Calculated properties

Task: estimate the r2SCAN+rVV10 result for one Re atom on a free-standing 1H-MoS2 monolayer with a top-bottom S vacancy pair at the closest possible separation (remark: this method missed its lab check).
Answer: energy relative to bulk Re at its deepest site 3.48 eV, energy of the penetration transition state referenced to bulk Re 5.78 eV, energy relative to an adatom on the pristine sheet at its deepest site -2.79 eV and saddle-point energy for permeation through the sheet, relative to an adatom on the pristine sheet -0.48 eV